formula	system	functional	remark	ΔE from infinitely separated reactants to infinitely separated products [eV]	pre-desorption reaction energy E_rxn (vs. separated reactants) [eV]	gaseous product desorption energy [eV]
β-Si3N4(0001) terminated with 6.0 NH2 and 6.0 NH groups per nm²	reaction N-SiH2(NHtBu)* + NH2 → N-SiH(NHtBu)* + NH3 (hydrogen abstraction by a radical; following N-H* + SiH2(NHtBu)2 → N-SiH2(NHtBu)* + tBuNH2; the grafted Si is bonded to one NH of the surface), calculated in a cell of 1.50 square nanometers	HSE06-D3(BJ)//r2SCAN+rVV10 with a CCSD(T) cluster correction	not checked against measurements	-0.71	-0.98	0.27